Calculated properties

r2SCAN+rVV10 predicts that the GaS/MoTe<sub>2</sub> vdW heterojunction has an interlayer adhesion energy of 14.4 meV/Å^2, an interlayer spacing of 3.74 Å and an interface dipole Δ of -0.0268 eV.
r2SCAN+rVV10 gives the Ag<sub>3</sub>Sn(001)/PtGe(011) interface a work of separation W<sub>sep</sub> of 1.43 J/m^2, a shortest nearest-neighbour distance across the interface of 2.44 Å and a V<sub>CPD</sub> of -0.362 eV.
r2SCAN+rVV10 predicts that the β-MoTe<sub>2</sub>(001)/CaCrO<sub>4</sub>(100) interface has a shortest nearest-neighbour distance across the interface of 3.23 Å and an interface dipole Δ of -0.599 eV.
r²SCAN gives tetragonal Hf<sub>2</sub>Si (I4/mcm) an ε<sub>misfit</sub> (best symmetry-preserving match on diamond(001)) of 23.2 %, a minimal coincident interface area with diamond(001) within 2% mismatch of 190 Å², an epitaxial strain on diamond (001) (best simple symmetry-preserving lattice match) of 23.2 % and a film strain on (001) diamond in the best-matching simple epitaxial relationship of 8.6 %.
r2SCAN+rVV10 with HSE06 band edges predicts that the WC(10-10)/tetragonal PbTiO<sub>3</sub>(100) interface (remark: this method failed a lab check: a barrier's change between two metals on one substrate) has an E<sub>c</sub> − E<sub>F</sub> at the interface of 1.66 eV and an E<sub>F</sub> − E<sub>v</sub> at the interface of 1.20 eV.
HSE06 with spin–orbit coupling gives the Si<sub>0.5625</sub>Ge<sub>0.4375</sub>–Si<sub>0.9375</sub>Ge<sub>0.0625</sub> heterointerface, pseudomorphic on Si<sub>0.625</sub>Ge<sub>0.375</sub>(001) a conduction band offset E<sub>c</sub>(Si<sub>0.9375</sub>Ge<sub>0.0625</sub>) − E<sub>c</sub>(Si<sub>0.5625</sub>Ge<sub>0.4375</sub>) of -0.334 eV, a valence band offset E<sub>v</sub>(Si<sub>0.5625</sub>Ge<sub>0.4375</sub>) − E<sub>v</sub>(Si<sub>0.9375</sub>Ge<sub>0.0625</sub>) of 0.236 eV, a calculated bandgap of Si<sub>0.5625</sub>Ge<sub>0.4375</sub> of 0.991 eV and a calculated bandgap of Si<sub>0.9375</sub>Ge<sub>0.0625</sub> of 0.892 eV.
r2SCAN+rVV10 gives the (110) surface of chalcopyrite GaAlAs2 (I-42d) an E<sub>surf</sub> of 0.92 J/m^2.
r²SCAN predicts that the (110) surface of Zn8TeSe7 (P-4m2) has an E<sub>surf</sub> of 0.56 J/m^2.
r2SCAN+rVV10 with HSE06 band edges predicts that Fm-3m TbN(100) on P63/mmc MoSe2(0001) (remark: 4f levels left out) has a valence band offset E<sub>v</sub>(TbN) − E<sub>v</sub>(MoSe<sub>2</sub>) of 0.937 eV and a conduction band offset E<sub>c</sub>(TbN) − E<sub>c</sub>(MoSe<sub>2</sub>) of 0.265 eV.
r2SCAN+rVV10 with HSE06 band edges predicts that the Nb<sub>3</sub>Sn(100)/Ba<sub>2</sub>ZrS<sub>4</sub>(001) interface (remark: this method failed a lab check: a barrier's change between two metals on one substrate) has an E<sub>c</sub> − E<sub>F</sub> at the interface of -1.24 eV and an E<sub>F</sub> − E<sub>v</sub> at the interface of 2.60 eV.
r2SCAN+rVV10 gives the TaC(100)/PdGe(101) interface a work of separation W<sub>sep</sub> of 1.92 J/m^2, a shortest nearest-neighbour distance across the interface of 2.20 Å and a V<sub>CPD</sub> of -1.01 eV.
r²SCAN predicts that a film of Mo on GaAs(001) has an interfacial energy per unit area (γ<sub>int</sub>) of 1.47 J/m^2.
r2SCAN+rVV10 gives Fm-3m Al(111) on R-3m MgCN2(01-12) (remark: this method failed a lab check: work of separation) a work of separation W<sub>sep</sub> of 0.418 J/m^2.
r2SCAN+rVV10 gives Fm-3m NbC(100) on P21/c Ca3WO6(010), fit 2 (remark: this method failed a lab check: work of separation) a work of separation W<sub>sep</sub> of 1.59 J/m^2.
r2SCAN+rVV10 with HSE06 band edges gives ZnO(10-10) grown on Na<sub>2</sub>HgO<sub>2</sub>(001) a valence band offset E<sub>v</sub>(ZnO) − E<sub>v</sub>(Na<sub>2</sub>HgO<sub>2</sub>) of 0.162 eV and a conduction band offset E<sub>c</sub>(ZnO) − E<sub>c</sub>(Na<sub>2</sub>HgO<sub>2</sub>) of -0.107 eV.
r2SCAN+rVV10 predicts that the NbAs(001)/Ba<sub>2</sub>NF(10-14) interface (remark: this method failed a lab check: work of separation) has a work of separation W<sub>sep</sub> of 1.04 J/m^2.
r2SCAN+rVV10 with HSE06 band edges gives SrSiO<sub>3</sub>(10-1) grown on Sb<sub>2</sub>Te<sub>3</sub>(0001) a valence band offset E<sub>v</sub>(SrSiO<sub>3</sub>) − E<sub>v</sub>(Sb<sub>2</sub>Te<sub>3</sub>) of -3.32 eV and a conduction band offset E<sub>c</sub>(SrSiO<sub>3</sub>) − E<sub>c</sub>(Sb<sub>2</sub>Te<sub>3</sub>) of 2.93 eV.
r²SCAN gives tetragonal SrNi<sub>4</sub>Sn<sub>2</sub> (I4/mcm) a bulk elastic modulus of 111 GPa.
r2SCAN+rVV10 with HSE06 band edges gives AlP(110) grown on Rb<sub>2</sub>S(110) a valence band offset E<sub>v</sub>(AlP) − E<sub>v</sub>(Rb<sub>2</sub>S) of 0.947 eV and a conduction band offset E<sub>c</sub>(AlP) − E<sub>c</sub>(Rb<sub>2</sub>S) of 0.253 eV.
r2SCAN+rVV10 gives the BaAu<sub>2</sub>P<sub>4</sub>(001)/CaO(100) interface a shortest nearest-neighbour distance across the interface of 1.74 Å.
r2SCAN+rVV10 predicts that the ZnGa<sub>2</sub>S<sub>4</sub>(100)/CuInS<sub>2</sub>(103) interface has a work of separation W<sub>sep</sub> of 0.648 J/m^2, a shortest nearest-neighbour distance across the interface of 2.21 Å and an interface dipole Δ of 0.635 eV.
r2SCAN+rVV10 gives the Dy(0001)/V<sub>3</sub>B<sub>2</sub>(100) interface a work of separation W<sub>sep</sub> of 3.74 J/m^2, a shortest nearest-neighbour distance across the interface of 2.64 Å and a V<sub>CPD</sub> of -0.275 eV.
r2SCAN+rVV10 with HSE06 band edges predicts that TbNiSb(110) grown on Mg<sub>2</sub>Si(110) (remark: 4f levels left out) has a valence band offset E<sub>v</sub>(TbNiSb) − E<sub>v</sub>(Mg<sub>2</sub>Si) of 0.290 eV and a conduction band offset E<sub>c</sub>(TbNiSb) − E<sub>c</sub>(Mg<sub>2</sub>Si) of 0.199 eV.
r2SCAN+rVV10 with HSE06 band edges gives CuInTe<sub>2</sub>(103) grown on CrN(100) a valence band offset E<sub>v</sub>(CuInTe<sub>2</sub>) − E<sub>v</sub>(CrN) of 0.768 eV and a conduction band offset E<sub>c</sub>(CuInTe<sub>2</sub>) − E<sub>c</sub>(CrN) of -0.0191 eV.
r²SCAN gives Cs2HfTe3O12 (R-3m) an E<sub>form</sub> of -1.80 eV atom⁻¹.
r2SCAN+rVV10 gives the MoP(10-10)/Ca<sub>3</sub>GeO(121) interface a shortest nearest-neighbour distance across the interface of 2.78 Å and an interface dipole Δ of 3.17 eV.
HSE predicts that hexagonal NaLa<sub>2</sub>(CO<sub>3</sub>)<sub>3</sub>F (P-6m2) has a calculated smallest direct gap of 6.01 eV.
r2SCAN+rVV10 gives the SrMg<sub>2</sub>As<sub>2</sub>(10-11)/BeAl<sub>2</sub>O<sub>4</sub>(100) interface a work of separation W<sub>sep</sub> of 1.74 J/m^2, a shortest nearest-neighbour distance across the interface of 1.96 Å and an interface dipole Δ of -0.167 eV.
HSE06 with spin–orbit coupling gives the InP<sub>0.5625</sub>Sb<sub>0.4375</sub>–In<sub>0.25</sub>Al<sub>0.75</sub>Sb heterointerface, pseudomorphic on In<sub>0.125</sub>Al<sub>0.875</sub>Sb(001) a conduction band offset E<sub>c</sub>(In<sub>0.25</sub>Al<sub>0.75</sub>Sb) − E<sub>c</sub>(InP<sub>0.5625</sub>Sb<sub>0.4375</sub>) of 1.05 eV, a valence band offset E<sub>v</sub>(InP<sub>0.5625</sub>Sb<sub>0.4375</sub>) − E<sub>v</sub>(In<sub>0.25</sub>Al<sub>0.75</sub>Sb) of -0.0970 eV, a calculated bandgap of InP<sub>0.5625</sub>Sb<sub>0.4375</sub> of 0.455 eV and a calculated bandgap of In<sub>0.25</sub>Al<sub>0.75</sub>Sb of 1.41 eV.
r2SCAN+rVV10 with HSE06 band edges gives YAlO<sub>3</sub>(100) grown on RbSmO<sub>2</sub>(10-14), coincidence cell 2 (remark: 4f levels left out) a valence band offset E<sub>v</sub>(YAlO<sub>3</sub>) − E<sub>v</sub>(RbSmO<sub>2</sub>) of -1.22 eV and a conduction band offset E<sub>c</sub>(YAlO<sub>3</sub>) − E<sub>c</sub>(RbSmO<sub>2</sub>) of 1.25 eV.
r2SCAN+rVV10 predicts that the SrCuAs(10-10)/BaO<sub>2</sub>(001) interface has a work of separation W<sub>sep</sub> of 0.494 J/m^2, a shortest nearest-neighbour distance across the interface of 2.01 Å and an interface dipole Δ of 0.814 eV.
HSE06 with r2SCAN's spin-orbit shift gives MgPSe3 on phosphorene a calculated bandgap of phosphorene of 1.55 eV and a calculated bandgap of MgPSe<sub>3</sub> of 3.04 eV.